Calculated properties

glassy InGaZnO4, O atom (bonded to 1 In, 1 Ga and 1 Zn; 3.60 Å from the defect) at an O vacancy holding one H (charge +1; as H on metal; the missing O was bonded to 1 In, 1 Ga and 1 Zn; nearest metals Zn at 1.9 Å, Ga at 2.0 Å, In at 2.2 Å, Ga at 2.6 Å and Ga at 2.9 Å); LAK on r²SCAN geometries (remark: such values missed their lab check; a learned potential made the glass); nuclear quadrupole coupling constant C_Q of ¹⁷O 3.71 MHz